Formula, Space group, Theory, Remark, Energy of mixing from La2Sn and Ca2Sn in the P63/mmc structure [meV/atom]
CaLaSn, P63/mmc, GGA-PBE, doubtful: the cell and its end members may not have kept one structure, 12.43